With DFT-PBE, we obtain for tetragonal Ti₂PbBaS₆ (space group P4/mmm, no. 123) an electronic density of states near the Fermi level (within about 0.2 eV) of 0.265 states/eV per atom. With DFT-PBE, we obtain for AuGa3 (space group Pm-3n) (at 2.5 GPa) (remark: doubtful) an electronic density of states near the Fermi level (within about 0.2 eV) of 0.426 states/eV per atom. With rev-vdW-DF2, we obtain for orthorhombic SnAu₆Sb (space group Pmm2, no. 25) an electronic density of states near the Fermi level (within about 0.2 eV) of 0.326 states/eV per atom. With revPBE, we obtain for tetragonal Bi₂GaTl (space group P4/mmm, no. 123) (at p = 1.5 GPa) (remark: doubtful) an electronic density of states near the Fermi level (within about 0.2 eV) of 0.473 states/eV per atom. Calculations on monoclinic WVSi₄ (space group C2/m, no. 12) with DFT-r2SCAN yield an electronic density of states near the Fermi level (within about 0.2 eV) of 0.307 states/eV per atom. Calculations on TaNbN2 (space group P-6m2) (-1.5% biaxial strain in the (0001) plane) with DFT-PBEsol yield an electronic density of states near the Fermi level (within about 0.2 eV) of 0.178 states/eV per atom, a mean Fermi velocity ⟨vF⟩ of 4.342 10⁵ m/s, an E_strained − E_unstrained of 12.11 meV/atom and a mean biaxial stress (tension positive) of -12.36 GPa. Calculations on ZrWMo (space group Imma) (+1% biaxial strain in the (001) plane, other dimensions held) with vdW-DF-C09 yield an electronic density of states near the Fermi level (within about 0.2 eV) of 0.513 states/eV per atom, an E_strained − E_unstrained of 5.453 meV/atom and a mean biaxial stress (tension positive) of 4.589 GPa. Calculations on rhombohedral AuPd (space group R3̄m, no. 166) ((101̄0) plane strained biaxially by +2.4%) with TPSS yield an electronic density of states near the Fermi level (within about 0.2 eV) of 0.622 states/eV per atom and a mean Fermi velocity ⟨vF⟩ of 5.269 10⁵ m/s. Calculations on hexagonal ReWTe₄ (space group P6̄m2, no. 187) with DFT (LDA) yield an electronic density of states near the Fermi level (within about 0.2 eV) of 0.643 states/eV per atom and a max. atomic spin moment ms of 0.060 Bohr magnetons. With DFT-r2SCAN, we obtain for trigonal TaTiSeTe₃ (space group P3m1, no. 156) an electronic density of states near the Fermi level (within about 0.2 eV) of 0.621 states/eV per atom. With DFT-PBEsol, we obtain for tetragonal copper monoxide (space group P4₂/mmc, no. 131) (under +1.5% shear between [110] and [001]) an electronic density of states near the Fermi level (within about 0.2 eV) of 0.547 states/eV per atom, a mean Fermi velocity ⟨vF⟩ of 3.028 10⁵ m/s, an E_strained − E_unstrained of 0.019 meV/atom and a shearing stress of 0.030 GPa. With DFT-PBE, we obtain for orthorhombic CrWGe₂Si₂ (space group Amm2, no. 38) ((100) plane strained biaxially by -1%) (remark: doubtful) an electronic density of states near the Fermi level (within about 0.2 eV) of 0.158 states/eV per atom. Calculations on cubic elemental selenium (space group Pm3̄m, no. 221) ((001) plane strained biaxially by +2.4%) with PBE+SOC yield an electronic density of states near the Fermi level (within about 0.2 eV) of 0.566 states/eV per atom and a mean biaxial stress (tension positive) of 2.643 GPa. Calculations on tetragonal InCd₂SbO₂ (space group I4/mmm, no. 139) with DFT-PBEsol yield an electronic density of states near the Fermi level (within about 0.2 eV) of 0.138 states/eV per atom. With DFT-PBE, we obtain for rhombohedral Sb₂PAs (space group R3m, no. 160) an electronic density of states near the Fermi level (within about 0.2 eV) of 0.202 states/eV per atom. Calculations on orthorhombic BAl₃Sb₄ (space group Pmm2, no. 25) (at p = 1.5 GPa) with DFT-PBEsol yield an electronic density of states near the Fermi level (within about 0.2 eV) of 0.283 states/eV per atom.